{"formula": "gaseous WCl5(OEt)", "case": "name: pentachloro(ethoxo)tungsten", "xc": "r2SCAN-D4//ωB97X-D3(BJ)", "remark": "not checked against measurements", "IE_v [eV]": 9.99, "electron affinity (vertical) [eV]": 3.11, "adiabatic electron affinity [eV]": 3.38, "anion VDE [eV]": 3.47}
{"formula": "perovskite SrTiO3 with 4 Ca for Sr in 8 formula units", "case": "one quasi-random cell, (110) film clamped to the lattice of SrRuO3, space group Pm, pseudocubic axes a ≤ b", "xc": "LDA", "remark": "not checked against measurements; the perovskite cell's tilts and polarity may come from its cation order; functionals give different space groups; for one orientation of the dopants; omits the quantum motion that keeps real SrTiO3 non-polar; includes local shifts around the defects", "average Ti polar off-centering along a [angstrom]": 0.026, "mean Ti polar displacement ⟨u_b⟩ [angstrom]": 0.137, "mean Ti polar displacement along the c axis [angstrom]": 0.000}
{"formula": "the aqueous oxidation of the Si-C bond of SiF3-CH3 (a cluster model of a low-k organosilicate) by H2SO5", "case": "3 further explicit waters, etchant at 1 mol/L, its parts already together, multistep oxidation", "xc": "LC-ωPBE-D3(BJ)/SMD//B3LYP-D4", "remark": "this method missed its lab check; B3LYP-D4 and ωB97M-V disagree, so the saddle may be misplaced", "Δ‡G at 25 °C (greatest increase from the reactants or any preceding local minimum) [kJ mol⁻¹]": 176.6, "log10(k_Eyring/s⁻¹) per bond at 25 °C with 1 mol/L pre-associated etchant": -18.1}
{"formula": "vacancy of O at the 180° domain wall on (11-20) in R3c LiNbO3", "case": "the Y wall, charge +2, defect at (0.625, 0.875, 0.25) of the non-polar parent's rhombohedral cell, one defect per 82 Å² of wall", "xc": "r2SCAN+rVV10", "remark": "not checked against measurements; uncorrected for its images' field, which can attract the wall", "activation energy for the domain wall to step through the defect (easier direction) [eV]": 0.155, "barrier to the wall stepping through the defect in the less favorable direction [eV]": 0.309, "overall activation energy for the domain wall to cross the defect, easier direction [eV]": 0.416, "overall energy barrier for the domain wall to pass the defect, harder direction [eV]": 0.436}